{"compound": "β-phase Si3N4(0001) at coverages of 6.0 NH2 nm⁻² and 6.0 NH nm⁻²", "system": "reaction N-H* + Al(OMe)3 → N-Al(OMe)2* + MeOH (first ligand exchange), 1.50 nm² cell", "method": "HSE06-D3(BJ)//r2SCAN+rVV10", "remark": "not checked against measurements", "initial-state adsorption energy ΔE_ads (negative if energetically favourable) [eV]": -2.15, "E(separated products) − E(separated reactants) [eV]": -0.94, "reaction energy at the best site found, after byproduct desorption and relative to the separated reactants [eV]": -1.39, "relative energy of the adsorbed product state before desorption (separated reactants = 0) [eV]": -1.33, "energy cost of releasing the product molecule from the surface into the gas phase [eV]": 0.39}